crystal, space group, system, method, remark, result
gas-phase dissociative ionization e⁻ + V(NMe2)2 → V(NMe2)⁺ + NMe2 + 2 e⁻, -, -, r²SCAN-D4//ωB97X-D3(BJ), not checked against measurements, "E_th (thermochemical, 0 K) 9.30 eV"
dissociation of adsorbed SiH₃OC(CH₃)(CHC(CH₃)(O)) into adsorbed SiH₂OC(CH₃)(CHC(CH₃)(O)) and an adsorbed H atom on the (211) surface of Ir, -, -, r²SCAN+rVV10//rev-vdW-DF2, the same calculation in rev-vdW-DF2 missed its lab check; it probably has a faster way to split; the saddle is mainly another motion than the bond's breaking, transition-state energy referenced to the vapor-phase reactant -3.13 eV
bare (110)-oriented molybdenum surface, -, "C atom (bonded to H and 2 C) of intact adsorbed HfCp2Me2, areal coverage of 0.89 per square nanometer", RPBE ΔSCF on r²SCAN+rVV10 geometries, "its lab check passed, but had no case like this; partly dissociated, with a bond stretched by over 18%; at best metastable, as a reacted form is lower", Fermi-referenced C 1s XPS binding energy calibrated to a single measured peak 284.17 eV
α-aluminum oxide, R3̄c, "Fe-on-Al substitution, charge +1, spin 1, about C1 symmetry, nucleus: O with 3 Al at 1.88 to 2.01 Å and 1 Fe at 1.92 Å, 1.92 Å from the atom with the most spin", PBEsol on HSE06 geometries, -, isotropic hyperfine parameter a for ¹⁷O -0.82 MHz; b(¹⁷O) in A∥ = a + 2b 2.49 MHz; C_Q(¹⁷O) -3.78 MHz; atomic spin population (Voronoi partitioning) -0.004 electrons
"dissociative ionisation of gas-phase C₂H₆ by electron impact, giving CH₃⁺, neutral CH₃ and 2 outgoing electrons", -, parent molecule: ethane, PBE0-D3(BJ)//ωB97X-D3(BJ), -, "E_th (thermochemical, 0 K) 13.74 eV"
gaseous InHCl, -, name: chlorohydridoindium, B2GP-PLYP-D3(BJ)//ωB97X-D3(BJ), not checked against measurements, vertical IP 8.44 eV; adiabatic ionization potential 7.38 eV; EA_v 1.69 eV; AEA 2.17 eV; vertical detachment energy of the anion 2.46 eV
"short-circuited Pd/KNbO₃/Pd heterostructure (tetragonal P4mm film, all layers (001)-oriented)", -, "17 cation planes thick, ending in NbO2, fcc Pd strained to fit the film, abrupt single-domain model", LDA on r²SCAN+rVV10 geometries, "the same calculation in r2SCAN+rVV10 missed its lab check; sensitive to the k-mesh; carriers spilled into the film in r2SCAN+rVV10, so barriers and fields reflect a pinned band edge, not the interface; includes any change in the interface's bonding", switching-induced shift of the electron injection barrier (P away from minus toward the electrode) 0.33 eV
CF₂/Ge(100)-(2×1)-Cl (one Cl bonded to each dimer atom), -, "undissociated, 0.78 molecules/nm²", r²SCAN+rVV10, "distant slab atoms move, so it may depend on the cell's size; at best metastable, as a reacted form is lower in r2SCAN+rVV10; a bond of the surface opens", deformation energy of the surface 2.43 eV; adsorbate contribution to the deformation energy 0.18 eV; E_int between the deformed adsorbate and surface -3.25 eV; change in nonlocal dispersion energy on adsorption -0.20 eV; ΔZPE of adsorption 0.08 eV; highest harmonic wavenumber of the adsorbate 1023 cm^-1
Ga-substituted wurtzite Al₀.₇₅Sc₀.₂₅N (16.7% cation-site substitution), -, "(0001) film, -1% epitaxial strain, one Al₂₈Sc₁₂Ga₈N₄₈ SQS supercell", r²SCAN+rVV10, -, Al effective coordination number 4.0; average first-shell bond length of Al 1.893 Å; Ga effective coordination number 4.0; average first-shell bond length of Ga 1.949 Å; Sc effective coordination number 4.0; average first-shell bond length of Sc 2.064 Å
gas-phase reaction MoH2Cp2 + SiH3NHSiH3 → MoH(N(SiH3)2)Cp2 + H2, -, second reactant: a molecular model of an imide bridge; surface modeled: silicon nitride, ωB97M-V//ωB97X-D3(BJ), not checked against measurements, reaction enthalpy ΔH_r (298 K) 8.1 kJ mol⁻¹; molar Gibbs energy change on reaction at 100 °C and a pressure of 1 bar 38.8 kJ mol⁻¹; molar Gibbs energy change on reaction at 200 °C and a pressure of 1 bar 46.4 kJ mol⁻¹; molar Gibbs energy change on reaction at 300 °C and a pressure of 1 bar 53.7 kJ mol⁻¹; molar Gibbs energy change on reaction at 400 °C and a pressure of 1 bar 60.7 kJ mol⁻¹
amorphous In-Ga-Zn-O (In:Ga:Zn = 2:1:1), -, "O atom (bonded to 3 In and 1 Zn at 1.89 to 2.22 Å), melt-quench model no. 5, without defects", HSE06 on r²SCAN geometries, such values missed their lab check; a learned potential made the glass, ¹⁷O quadrupolar coupling constant C_Q 1.65 MHz
amorphous HfO₂ with 6.7 OH per 100 Å² of surface, -, "reaction O-H* + MoO2Cl2 → O-MoO2Cl* + HCl at a full inhibitor layer of trimethoxy(propyl)silane (bound by Si(nPr)(OMe)3 + H* → SiC5H13O2* + CH4O; 2.5 per nm²), less one molecule per cell,, 1.19 nm² surface unit cell, gas-phase pressure of 10 Pa", transition-state theory on r²SCAN+rVV10, not checked against measurements; an unconfirmed saddle; one patch of a glass that a learned potential made; the separated products may be too high; with estimated vibrations, "log10 of net reaction events per site per second at 250 °C, disregarding competing reactions 4.2; log10 of net reaction events per site per second at 400 °C, disregarding competing reactions 4.1; log10 of net reaction events per site per second at 550 °C, disregarding competing reactions 3.9"
PtSi, Pnma, "jump of one host Si atom into a neighboring Si vacancy, 3.41 Å jump with fractional vector -0.5, 0, 0.33", PBEsol + a wind-force scattering model, "the same calculation in r2SCAN missed its lab check; the crystal distorts easily, so it may depend on the cell; its sign is often wrong in transition metals", "K (= Z*_w·ρ, j ∥ jump direction, negative along the electron flow) -32 uOhm cm; electron-wind parameter K (Z*_w ρ) for I ∥ a, counted negative when the wind drives the atom along the electron flow -49 uOhm cm; K (= ρ·Z_wind, j ∥ c, negative along the electron flow) 1 uOhm cm"
bare Ru(0001) facet, -, "reaction Cl* + SiMe3* → SiMe3Cl (ligand's removal by a reducing agent's fragment; following SiMe3Cl → SiMe3* + Cl*; the grafted Si is bonded to three Ru of the surface), 1.01 nm² supercell", r²SCAN+rVV10, not checked against measurements; a higher saddle may lie on the way; a lower path may exist, "activation energy 2.08 eV; reverse activation energy from the adsorbed products 0.62 eV; energetic span δE, max(E_j − E_i) with state j after state i, desorption included 2.32 eV"
B at the Ru(0001)/Ta-terminated WC-type TaN(0001) coincidence interface, -, "one solute atom per 1.01 nm², with TaN strained 2.2% and 2.2% to fit a 16:13 surface-cell match at 13.9° rotation", DFT (PBEsol), "not checked against measurements; an idealized interface, with no sites tried inside the TaN", energy change on moving the solute from an interstitial site in bulk Ru to the most stable segregation site -1.73 eV
low quartz (silica), -, "P-H pair (P_Si–Hᵢ), charge 0, C1 symmetry, local vibrational mode: the 2nd highest of 6, a bend or wag of H across its bond to P", DFT (r2SCAN), -, fractional contribution of the defect's hydrogen atom to the kinetic energy of the mode 0.91; mode kinetic energy fraction on O at 1.60 Å from the defect's P 0.06; polar angle θ of the displacement relative to c (defect H) 26 °
NiI⁺ + NH₂ + 2e⁻ channel in electron ionization of gas-phase NiI(NH₂), -, -, CCSD(T)//ωB97X-D3(BJ), not checked against measurements; a ground state's spin is unsure, "E_th (thermochemical, 0 K) 11.60 eV"
rock-salt MgO supercell with 4 of its 16 Mg atoms replaced by Be, -, "+2% biaxially strained (001) film modeled by one SQS, P1 space group, pseudocubic axes chosen so that a ≤ b", r²SCAN+rVV10, not checked against measurements; includes local shifts around the defects, "mean Mg polar displacement along the a axis 0.057 Å; mean polar displacement Δ_Mg along b 0.060 Å; mean polar off-centring of magnesium along the c axis 0.064 Å; ionic polarisation (point-charge model, formal valences) 53.3 μC cm⁻²"
amorphous Ta₂O₅ with 4.7 OH per 100 Å² of surface, -, "reaction MoF6 → MoF5* + F* (with one of the surface's O pulled off it and onto the Mo in the product's settled form), surface cell area 1.27 nm²", optB88-vdW//r²SCAN+rVV10, not checked against measurements; one patch of a glass that a learned potential made; the slab has a lower form, "reaction energy from the separated reactants to the adsorbed products, with the surface annealed -1.78 eV"
Al-terminated RuAl(100) slab with Sb substituted at one Al site 5.8 Å below the surface, -, -, RPBE on rescaled rev-vdW-DF2 geometries, the same calculation in rev-vdW-DF2 missed its lab check on pure metals, "substitutional impurity formation energy (μ_Sb set by gaseous SbH₃ minus 3/2 H₂, μ_Al by bulk solid Al) 0.08 eV"
aluminum nitride (AlN), -, "B-on-N substitution, q = +4, B relaxed off-site to a vacancy–interstitial-like geometry, no electron–phonon scattering, defect density 1e20 cm⁻³, isotropic average", HSE06 (partly with r²SCAN force constants) + T-matrix and Boltzmann transport, the same calculation in r2SCAN missed its lab check on dopants that give free carriers; the defect's scattering is probably a little low, κ_lat(200 K) 184 W/(m·K); κ_lat(400 K) 93.9 W/(m·K); κ_lat(600 K) 68.3 W/(m·K)
gas-phase reaction Ru(C6H6) + Si(OH)4 → RuH(OSi(OH)3)(C6H6), -, "second reactant: a molecular model of a silanol, in a model with no Si-H; surface modeled: silica", ωB97X-V, -, atomic charge of Ru in the first reactant from Hirshfeld population analysis 0.20 e
substitutional F at a top-layer Si site of Co/Si-terminated CoSi₂(110), -, F shifts off the site during geometry optimization, rev-vdW-DF2, this method missed its lab check on pure metals, "reaction energy for substituting F for Si, consuming HF(g) and yielding ½ H₂(g) and Si(s) 0.20 eV; energy of segregation from the corresponding site 3.8 Å deep to this site (negative if favorable) -2.62 eV"
amorphous InGaZnO4 (cooled at 3 K/ps), -, "O atom (neighbours Ga at 1.91 Å (which has 3 O), Ga at 1.99 Å (5 O), Zn at 2.04 Å (4 O), Zn at 2.09 Å (4 O); 2.94 Å from the defect) at an O vacancy (charge +1; the missing O was bonded to 2 Ga and 1 Zn; nearest metals Ga at 1.8 Å, Zn at 2.0 Å, Ga at 2.6 Å, Ga at 3.0 Å and Zn at 3.5 Å)", DFT (r2SCAN), not checked against measurements; a learned potential made the glass; this form is never the stable one in HSE06, ¹⁷O isotropic hyperfine coupling constant -47.5 MHz; ¹⁷O hyperfine coupling A_xx (smallest-magnitude principal value) -39.1 MHz; ¹⁷O hyperfine tensor eigenvalue of second-largest magnitude -39.3 MHz; principal ¹⁷O hyperfine coupling constant of largest magnitude -64.2 MHz
"monoclinic (P21/c) HfO2 with Al on 12.5% of the cation sites, Ce on 6.25% of the cation sites and compensating vacancies on 3.12% of the O sites", -, "stress-free, one quasi-random Hf26Al4Ce2O62 cell", r²SCAN+rVV10, not checked against measurements, calculated E_g (counting any defect levels) 2.04 eV
aqueous [Ni(C2H4N4)(OH)(H2O)4]⁺, -, "octahedral, triplet, ligand bound by 1 ring N, protonated at ring N; ligand, in any protonation state: 3-amino-1,2,4-triazole", ωB97M-V/SMD//B3LYP-D4 with no outer waters, -, "IAO charge on Ni 1.37 e; intrinsic atomic orbital charge on the 3-amino-1,2,4-triazole ligand 0.04 e; IAO charge per coordinated H2O (avg.) 0.08 e; OH ligand charge (IAO) -0.73 e; IAO partial charge of the most positively charged hydrogen atom 0.430 e; unpaired spin population on the Ni atom 1.76"
amorphous indium-gallium oxide (1:1 In:Ga), -, "Ga atom (with a share of the trapped electrons; neighbours O at 1.92, 1.99, 2.06 and 2.16 Å; nearest metal Ga at 2.56 Å; 1.7 Å from the defect) at an O vacancy (charge 0; the missing O was bonded to 1 In and 2 Ga; nearest metals Ga at 1.7 Å, Ga at 1.7 Å, In at 2.5 Å, In at 2.9 Å and Ga at 3.2 Å)", HSE06 ΔSCF on r²SCAN geometries, not checked against measurements; a learned potential made the glass, "Ga 2p chemical shift in binding energy, referenced to the average of all Ga sites in the defect-free film -0.42 eV"
rock-salt niobium monocarbide, Fm3̄m, -, r²SCAN + SOC, not checked against measurements, areal ballistic conductance for transport normal to the (001) plane 0.921 ×10¹⁵ S/m²; areal ballistic conductance for transport normal to the (110) plane 1.06 ×10¹⁵ S/m²; areal ballistic conductance for transport normal to the (111) plane 1.11 ×10¹⁵ S/m²; direction-averaged specific Sharvin conductance 1.05 ×10¹⁵ S/m²
gas-phase reaction Mg(NHtBu)2 → Mg(NHtBu) + NHtBu, -, -, ωB97M-V//PBE0-D3(BJ), not checked against measurements, DH_298 (bond dissociation enthalpy) 333.6 kJ mol⁻¹; G(products) − G(reactants) at 298 K and 1 bar 279 kJ mol⁻¹; G(products) − G(reactants) at 500 K and 1 bar 238 kJ mol⁻¹; G(products) − G(reactants) at 700 K and 1 bar 198 kJ mol⁻¹
"dissociative electron ionisation of an isolated POBr₂ molecule giving neutral PBr₂, O⁺ and 2 outgoing electrons", -, -, PBE0-D3(BJ)//ωB97X-D3(BJ), not checked against measurements, "E_th (thermochemical, 0 K) 18.60 eV"
gas-phase ion-pair formation e⁻ + InMe(SiMe3) → InMe⁻ + SiMe3⁺ + e⁻, -, -, B2GP-PLYP-D3(BJ)//ωB97X-D3(BJ), not checked against measurements, "E_th (thermochemical, 0 K) 7.14 eV"
2H-WS2, P63/mmc, "interstitial Ru, with the pure elements as reservoirs", hybrid DFT (HSE06), a lower state may be missing; a hybrid suits this metal reservoir poorly; not checked against measurements, ΔH_f (E_F = E_VBM + E_g/2) 3.07 eV; most stable charge state with the Fermi level at midgap 0.00 e; defect formation energy of the +2 charge state for E_F at the valence band edge 2.29 eV; defect formation energy of the +1 charge state for E_F at the valence band edge 2.58 eV; defect formation energy of the 0 charge state for E_F at the valence band edge 3.07 eV; defect formation energy of the -1 charge state for E_F at the valence band edge 4.03 eV